Computed values

- Na4Zr2Se3S3 in Cm: PBEsol0+SOC computed bandgap energy 2.4 eV
- Zr6CoIn2 in P-62m: PBEsol B_0 108 GPa
- Ge1 Sn2 in P3m1, +1.5% uniaxial strain along [0001]: PBEsol (remark: without LO-TO splitting) top zone-centre optical mode 216 cm-1
- Cd2 Sc1 in P6/mmm: BEEF-vdW cell volume per atom 23 Å^3/atom
- Hf3 Mg1 N4 in Pm-3m, +1.2% shear strain between [001] and [110]: r²SCAN ⟨d_NN⟩ 2.243 Å, min. N–1NN distance 2.243 Å, maximum distance from N to its first-shell neighbors 2.243 Å
- Br1 H1 I1 Y1 in P6_3mc, at 2 GPa: HSE06+D3 lattice parameter a 3.848 Å, lattice parameter c 14.25 Å, volumetric mass density 5.394 g/cc, ⟨d_NN⟩ 2.597 Å, min. I–1NN distance 3.046 Å, maximum distance from I to its first-shell neighbors 3.070 Å
- Cd1 Hg3 S1 Se2 Te1 in Cm: PET-MAD-S 1.6 (machine-learned potential) formation energy -0.3 eV atom⁻¹
- C4 Ge1 Sn5 in I-4: HSE06 conduction-band effective mass 0.07 m_0
- Ru1 Ta3 in Fm-3m: LDA near-Fermi-level density of states (DOS, window half-width ≈ 0.2 eV) 0.547 states/eV per atom, mean Fermi speed 5.515 10⁵ m/s
- Al2PSb in R-3m: LDA (remark: doubtful: it includes the strain energy of another functional's geometry) formation energy -0.2 eV atom⁻¹
- ZrSi2C3 in Imm2, -1.2% biaxial strain in the (100) plane: HSE06 cell volume per atom 12 Å^3/atom
- CaYZn4 in F-43m: TPSS near-Fermi-level density of states (DOS, window half-width ≈ 0.2 eV) 0.445 states/eV per atom
- K4IBrCl2F4 in Amm2: PET-OMAD-S (machine-learned potential) cell volume per atom 24 Å^3/atom
- N2 Nb2 Ti1 Zr1 in Pm: AM05 near-Fermi-level density of states (DOS, window half-width ≈ 0.2 eV) 0.420 states/eV per atom
- Ge1 N8 Si5 in F-43m, at 6 GPa: HSE06 computed E_g (direct) 4.996 eV
- Zr2SSe2Te in Pm, +1.6% uniaxial strain along [001]: BEEF-vdW near-Fermi-level density of states (DOS, window half-width ≈ 0.2 eV) 0.106 states/eV per atom, strain energy E_s 1.855 meV atom⁻¹, uniaxial tensile stress (negative in compression) 1.325 GPa